Calculated properties

- polar orthorhombic (Pca21) ZrO2 with Sc on 6.25% of the cation sites and compensating vacancies on 1.56% of the O sites, (111) film at -2% biaxial strain, one quasi-random Zr30Sc2O63 cell, single domain, axis 1 the long one and 3 along the polarization as counted from fluorite: PBEsol (remark: not checked against measurements) piezoelectric constant e33 -1.79 C/m², piezoelectric constant e31 -0.81 C/m², piezoelectric constant e32 -1.79 C/m², piezoelectric constant e15 -0.11 C/m², piezoelectric constant e24 0.79 C/m²
- otherwise H-saturated Si(001)(2×1), reaction GeH2(g) → GeH2* (addition to dangling bonds; the Ge atom bridges the two sites) at the two atoms of one dimer (bare Ge and bare Ge), 2.36 nm² slab cell: ωB97M-V//r2SCAN+rVV10 (remark: not checked against measurements) reaction energy (from the separated reactants to the product) -2.54 eV
- zincblende gallium(III) arsenide [F-43m], zirconium atom occupying a gallium lattice site (Zr_Ga): G0W0@r2SCAN + r2SCAN relaxation energies (remark: spin-orbit coupling matters here, and is left out; less sure for a partly filled d or f shell; not converged with the cell's size; not checked against measurements) transition level above valence band (+1/0) 1.22 eV
- TiN (100), bare, reaction [C6H6N]* + Mo(PhEt)2 → [C6H6N]Mo(PhEt)* + PhEt (Mo(PhEt)2 = bis(ethylbenzene)molybdenum) at a full inhibitor layer of aniline (bound by aniline → C6H6N* + ½ H2; 4.5 per nm²), lateral cell area: 1.78 nm²: r2SCAN+rVV10 (remark: not checked against measurements; a structure isn't fully relaxed; from a constrained structure, not a true saddle) transition-state energy (relative to the separated reactants) 5.56 eV
- amorphous In-Ga-O with In:Ga = 3:1, O atom (of a hydroxyl; neighbours Ga at 1.91 Å (which has 4 O), In at 2.22 Å (6 O), In at 2.27 Å (6 O); H at 0.994 Å; 0.99 Å from the defect) at interstitial H (charge +1; as a hydroxyl; nearest metals Ga at 2.3 Å, In at 2.6 Å, In at 2.8 Å, In at 3.0 Å and In at 3.0 Å), spectrum broadened by 1 eV, photon energies calibrated using the experimental ZnO peak: r2SCAN with a full core hole (remark: such values missed their lab check; a learned potential made the glass) onset of the O K-edge absorption (where the cross-section reaches 0.25 Mb) 533.87 eV, centroid of the O K-edge absorption (over 528 to 548 eV) 539.77 eV, peak energy of the O K-edge absorption (1st of 2 peaks) 537.7 eV, peak energy of the O K-edge absorption (2nd of 2 peaks) 539.7 eV
- reaction of HF2⁻ with the cyclic Si(OH)2O(SiH2O)2 cluster in water (strained SiO2 model, breaking the Si–O bond of Si(OH)2-O), extra explicit waters: 3, etchant: 1 M, mechanism: associative: ωB97M-V/C-PCM//B3LYP-D4 (remark: this method missed its lab check) Gibbs energy barrier at 25 °C (largest rise from the reactants or any minimum reached first) 40.8 kJ/mol, log10 of the Eyring rate per bond in s⁻¹ (25 °C, 1 mol/L of etchant) 5.6
- titanium disilicide [Fddd], hafnium atom occupying a silicon lattice site (Hf_Si), rich conditions defined by equilibrium with the elemental solids or by vacancy formation energies falling to zero, other intermetallic or compound phases disregarded: r2SCAN (remark: not checked against measurements) solution energy (Ti-rich, Hf from bulk Hf) 0.54 eV, solution energy (Si-rich, Hf from bulk Hf) 1.33 eV
- near-interface N vacancy in SiO2/Si3N4, at a depth of 4.6 Å in amorphous Si3N4 from interface 1, 3-fold coordinated by Si: HSE06 (remark: one site in one model; not converged with the cell's size; this method missed its lab check; includes rebonding) vertical level above valence band of amorphous Si3N4 (charge 0 to +1) 1.08 eV, relaxation energy after the vertical transition (charge 0 to +1) 1.77 eV, mass-weighted displacement ΔQ between the charge states (+1/0) 13.5 amu^½ Å
- amorphous WO3 with 4.1 × 10¹⁴ OH/cm² (model of W native oxide), reaction O-H* + Ru(PhEt)(Et-chd) → O-Ru(PhEt)(Et-chd·H)* (Ru(PhEt)(Et-chd) = (1-ethyl-1,4-cyclohexadiene)(ethylbenzene)ruthenium), lateral cell area: 1.46 nm²: r2SCAN+rVV10 (remark: not checked against measurements; one patch of a glass that a learned potential made) reaction energy (from the separated reactants to the adsorbed products) -1.60 eV
- SiH2(OH)-SiH2SiH3(aq), prior to attack on the bond marked by the dash: B3LYP-D4/C-PCM Si-Si distance (bond to the leaving group) 2.351 Å
- low-density a-InGaZnO4 model with ρ = 4.75 g·cm⁻³, O atom (bonded to 1 In and 2 Zn; 3.28 Å from the defect) at interstitial H (charge +1; as a hydroxyl; nearest metals In at 2.6 Å, In at 2.6 Å, In at 3.0 Å, Ga at 3.0 Å and Zn at 3.3 Å): r2SCAN (remark: not checked against measurements; a learned potential made the glass; without the cell's charged background, about 0.2 eV higher per unit of positive charge; with the core hole its sign may differ) initial-state O 1s binding-energy shift (relative to its element's mean in the defect-free film) -0.15 eV, initial-state O 1s binding-energy shift (relative to the same atom without the defect) -0.08 eV
- gas-phase reaction WO2(NMe2)2 → WO2H(NMe2) + MeN=CH2: ωB97M(2)//PBE0-D3(BJ) (remark: not checked against measurements) reaction enthalpy at 298 K 174.0 kJ/mol